We ran HSE06 hybrid DFT on K3PdHS2O6Cl2 [Cmc2_1] and found that its theoretical direct band gap is 3.70 eV and its theoretical band gap with SOC is 3.67 eV.